Task: estimate the DFT-HSE06 result for a neutral O interstitial in CaPbSn2O6 (space group Amm2) (30-atom cell).
Answer: calculated widest gap in the density of states around EF 2.407 eV and calculated gap between the highest occupied and lowest unoccupied levels 2.407 eV

Q: What does r2SCAN+D3(BJ)-ATM give for a B_Al center (site 2 of 3) in InAl₅N₄As₂ (space group #146) (1 in every 10 substituted)?
A: The calculated widest gap in the density of states around EF is 0.797 eV and the calculated gap between the highest occupied and lowest unoccupied levels is 0.797 eV.

Task: estimate the SOGGA11 result for a V_Na⁰ center in Na₃Ba₃PBi₂ (space group #157) (27-atom supercell).
Answer: calculated widest gap in the density of states around EF 1.059 eV and calculated gap between the highest occupied and lowest unoccupied levels 0.000 eV

Q: What does DFT-HSE06 give for Ge₅Si₇ (space group #3)?
A: The calculated widest gap in the density of states around EF is 1.083 eV and the calculated gap between the highest occupied and lowest unoccupied levels is 1.083 eV.